First-principles data

Crystal & Space group & Case & Method & Remark & Result \\
\hline
Ba2NdCu3O6 & P4/mmm & - & r2SCAN meta-GGA & - & average volume per atom 15.0 Å³ per atom \\
ZnAlON & Pca21 & - & r2SCAN meta-GGA & - & 1D u_rms(Zn) at 0 K 0.041 angstrom; 1D u_rms(Al) at 0 K 0.042 angstrom; 1D u_rms(O) at 0 K 0.052 angstrom; 1D u_rms(N) at 0 K 0.049 angstrom \\
Y₄OsBr₄ & C2/c & evaluated at temperature T = 600 K & r2SCAN+rVV10 & - & phonon frequency at which cumulative κ_lat reaches 50% of the total 33 cm⁻¹; phonon frequency at which cumulative κ_lat reaches 90% of the total 104 cm⁻¹ \\
ThAgPO & P4/nmm & evaluated at temperature T = 600 K & r2SCAN meta-GGA & These force constants put the top of the spectrum at 499 cm⁻¹, where frozen waves give 563, so the fit is doubtful & median MFP of heat-carrying phonons 4.3 nm; κ-weighted median phonon speed 2.2 km s⁻¹; median heat-carrier lifetime 2.6 ps \\
usovite (Ba₂CaMgAl₂F₁₄) & - & - & r2SCAN meta-GGA & - & r.m.s. amplitude of vibration of magnesium parallel to the a axis at 298 K 0.086 angstrom; u_rms(Mg) along b at 298 K 0.080 angstrom; u_rms of Mg along c at 298 K 0.079 angstrom; r.m.s. amplitude of vibration of aluminum parallel to the a axis at 298 K 0.079 angstrom; u_rms(Al) along b at 298 K 0.076 angstrom; u_rms of Al along c at 298 K 0.080 angstrom \\
BaAu2GeSe3S & P1 & - & r2SCAN+rVV10 & - & upper limit of the phonon spectrum 368 cm⁻¹; maximum longitudinal phonon frequency at the Gamma point 368 cm⁻¹; arithmetic mean of the phonon frequencies 138 cm⁻¹; Debye temperature ΘD based on the mean phonon frequency ⟨ω⟩ 265 K; width of the largest phonon bandgap 41 cm⁻¹; vibrational zero-point energy 25.7 meV/atom \\
La6Al2SiS14 & P3 & - & r2SCAN meta-GGA & - & shortest Si–S distance 2.10 angstrom; shortest Al–S distance 2.20 angstrom; shortest La–S distance 2.87 angstrom \\
alpha-Mg₂C₃ & - & - & r2SCAN meta-GGA & - & 1D u_rms(Mg) at 298 K 0.084 angstrom; 1D u_rms(C) at 298 K 0.080 angstrom \\